First-principles data

CsLiCd3O4 (Cm), neutral Cd vacancy (site 1 of 3), 27-atom cell / PBEsol / calculated maximum bandgap in the neighbourhood of the Fermi energy 1.171 eV / calculated E_LUMO − E_HOMO 0.000 eV
HP-Bi2O3 (P31c), Ge substituting for Bi (3-fold site), 1 in 16 / PBEsol / calculated maximum bandgap in the neighbourhood of the Fermi energy 0.413 eV / calculated E_LUMO − E_HOMO 0.413 eV; vs measured: undoped Bi2O3 (phase not stated): band gap 2.8 eV (300 K, direct)
trigonal InGa₅P₃As₃ (P3m1), neutral interstitial lithium atom, 36-atom cell / LDA / calculated maximum bandgap in the neighbourhood of the Fermi energy 0.296 eV / calculated E_LUMO − E_HOMO 0.000 eV
CdTiO3 (Pmc21), V substituting for Ti, 1 in 8 / AK13 / calculated maximum bandgap in the neighbourhood of the Fermi energy 1.214 eV / calculated E_LUMO − E_HOMO 0.852 eV; vs measured: undoped CdTiO3 (phase not stated): band gap 2.8 eV